clean W(110), surface W atom (bonded to 2 H and 10 W; 0.1 Å above the adsorbate-free surface's top heavy atom) beside intact adsorbed H2, adsorbate coverage of 0.88 per nm² / PBEsol ΔSCF on r2SCAN+rVV10 geometries (remark: its lab check passed, but had no case like this; partly dissociated, with a bond stretched by over 18%; at best metastable, as a reacted form is lower) / core-level W 4f7/2 binding energy (from the Fermi level, calibrated to one measured line) 31.02 eV / core-level W 4f7/2 binding-energy shift (relative to the substrate's own line) -0.38 eV